Calculated properties

HSE06 defect energies in mass action gives the 4H polytype of SiC containing 10^20.4 Al atoms/cm³ and 10^19.8 Ge atoms/cm³ as dopants after growth at 2200 °C with anion share 0.9 (remark: in holes, at the solubility limit) a log10 of the maximum achievable doping in cm⁻³ of 19.36.
VASP (PBEsol) predicts that AlAs, doped with 10^17.2 cm⁻³ Si, grown at 900 °C with anion share 0.1 (remark: in holes, at the solubility limit) has a log10 of the maximum achievable doping in cm⁻³ of 17.65.
HSE (33% exact exchange) defect energies in mass action predicts that GaAs, doped with 10^19.8 cm⁻³ Be, grown at 800 °C with anion share 0.55 (remark: in holes, at the solubility limit) has a log10 of the maximum achievable doping in cm⁻³ of 20.03.
HSE06 defect and phase energies in mass-action equilibrium gives (Cd, Te)-codoped GaSe (10^17.3 and 10^19.5 cm⁻³, respectively) grown at 750 °C and an anion share of 1 (remark: in holes, at the solubility limit) a log10 of the maximum achievable doping in cm⁻³ of 15.64.